Calculations on the ZrI₃–I bond-breaking step ZrI₄* → ZrI₃* + I* on Al-terminated D023-ZrAl₃(110) with rev-vdW-DF2 yield a breaking Zr-I bond distance at the TS of 4.11 angstrom, an absolute value of the transition-state imaginary frequency, frozen slab of 26 1/cm, a net charge on the adsorbate at the saddle point (Bader partitioning) of -1.14 e and a change in forward activation energy on including zero-point energy of -0.01 eV.